First-principles data

surface of amorphous InGaZnO4, initially clean, on which O atoms at an areal density of 1.7 nm⁻² have each been replaced with 2 Cl, removal of one surface atom as GaCl3(g), cell area 1.16 nm² / rev-vdW-DF2//r2SCAN+rVV10 (remark: not checked against measurements; an upper bound; one patch of a glass that a learned potential made) / ΔE_rem (minimum over sites found, any ligands supplied by the surface): 4.61 eV
amorphous SiO2 with 4.1 OH per nm², reaction C7H18NO2Si* + H* → C3H9N + C4H10O2Si* at a full inhibitor layer of (3-aminopropyl)triethoxysilane (bound by APTES + H* → SiC7H18NO2* + C2H6O; 1.4 per nm²), 1.45 nm² cell / transition-state theory on ωB97M-V//r2SCAN+rVV10 (remark: r2SCAN+rVV10 missed its lab check on layers' densities and losses; a higher saddle may lie on the way; one patch of a glass that a learned potential made; the saddle covers only part of the step; the slab has a lower form) / forward Arrhenius activation energy at 250 °C: 2.62 eV / common logarithm of the forward-reaction rate coefficient in s⁻¹ at 250 °C: -11.2 / lg(k_rev/s⁻¹), T = 250 °C: -7.1